Computed values

| crystal | space group | case | method | remark | result | experiment |
|---|---|---|---|---|---|---|
| Bi2Se3 | P21/m | -1.5% biaxial strain in the (100) plane | PBEsol | doubtful | static ε$_r$ 48.4 | unstrained Bi2Se3 (R-3m): static permittivity 113 (in the basal plane) |
| rhombohedral ordered Ga$_{0.25}$Al$_{0.75}$As$_{0.25}$Sb$_{0.75}$ | R3m, No. 160 | uniaxial ε_[1-100] = +3%, ε$_⊥$ = 0 | r²SCAN | - | lowest zone-center optical phonon frequency (negative if imaginary) 43.88 cm-1 | - |
| monoclinic HfAlScMgN$_4$ | P2/m, No. 10 | - | HSE06 | - | directionally averaged hole effective mass (harmonic mean) 0.591 m_e; ΔE$_{mix}$ vs. P2/m MgSc$_2$HfN$_4$ and P2/m MgAl$_2$HfN$_4$ 72.00 meV/atom | - |
| cubic HfCa$_6$O$_8$ | Fm-3m, No. 225 | - | SCAN | - | computed E$_g$ (direct) 4.687 eV | - |
| trigonal PtAgKF$_6$ | P312, No. 149 | - | r2SCAN-L | - | formation energy -1.80 eV/atom | - |
| Ba2ZrNbO6 | Fm-3m | at 6 GPa | r²SCAN | - | lattice constant a 8.214 Å; volumetric mass density 6.649 g/cc; ⟨d$_{NN}$⟩ 2.201 Å; smallest first-neighbour distance of zirconium 2.092 Å; distance from zirconium to the furthest atom in its first coordination sphere 2.092 Å; dilatation ΔV/V -3.174 % | - |
| tetragonal HfZnN$_2$ | I4$_1$/amd, No. 141 | - | LDA (VWN) | doubtful: it includes the strain energy of another functional's geometry | structural energy difference relative to the P3m1 form 71.75 meV/atom | - |
| TeS2 | Fdd2 | - | PBEsol | - | lowest zone-center optical phonon frequency (negative if imaginary) 79.96 cm-1; average high-frequency dielectric constant 12.04; directionally averaged long-wavelength refractive index 3.469 | - |